Computed values

tetragonal intermetallic Li2Pd5Sn (I4/mmm, No. 139) | r²SCAN | average interband contribution to Im(ε) in the 800–2500 nm range 44
tetragonal calcium bismuth nitride Ca7Bi3N2 (I4/mmm, No. 139) | r²SCAN+rVV10 | average interband contribution to Im(ε) in the 800–2500 nm range 7.1
monoclinic NiNb2Se4S2 (C2/m, No. 12) | r²SCAN+rVV10 | average interband contribution to Im(ε) in the 800–2500 nm range 7.2
V3Sn (Cmcm) | r²SCAN | average interband contribution to Im(ε) in the 800–2500 nm range 38